First-principles data

Task: estimate the LAK + Boltzmann transport with a constant relaxation time result for tetragonal BaPt₂Cd₄ (P4₂/mnm) (r²SCAN geometry) (remark: the same calculation in r2SCAN missed its lab check on Hall coefficients for a constant mean free path).
Answer: ordinary weak-field Hall coefficient at 295 K (negative if electron-like) (field along a) 1.95 ×10⁻¹⁰ m³/C, ordinary weak-field Hall coefficient at 295 K (negative if electron-like) (field along c) 4.40 ×10⁻¹⁰ m³/C and ordinary weak-field Hall coefficient at 295 K (negative if electron-like) (averaged over directions) 2.77 ×10⁻¹⁰ m³/C

Task: estimate the HSE06 result for N-site Si in AlN (remark: the host's gap may be too narrow; not checked against measurements).
Answer: transition level above valence band (+2/+1) 1.75 eV, transition level below conduction band (+2/+1) 3.84 eV, transition level above valence band (+1/0) 2.26 eV, transition level below conduction band (+1/0) 3.34 eV, transition level above valence band (0/-1) 2.90 eV and transition level below conduction band (0/-1) 2.70 eV
In experiments on AlN (P63mc), the defect level below the conduction band is 62 meV (for Si, donor ionization energy, Si on cation site) and the defect level below the conduction band is 62 meV (for Si, donor).

Q: What does scalar-relativistic r2SCAN give for a neutral Sb atom interacting with a neutral Pt atom in vacuum (ΔE = E_pair − ΣE_atom, lowest electronic state identified) (remark: not checked against measurements; lacks spin-orbit coupling, which matters here)?
A: The interaction energy (2 Å apart) is -1.264 eV and the interaction energy (2.2 Å apart) is -3.144 eV.

Q: What does ωB97M-V//ωB97X-D3(BJ) give for the gas-phase reaction SiH₃(OCH₂CF₃)⁻ → SiH₂(OCH₂CF₃)⁻ + H (remark: not checked against measurements; the ion is at best metastable)?
A: The dissociation energy at 0 K is 1.39 eV.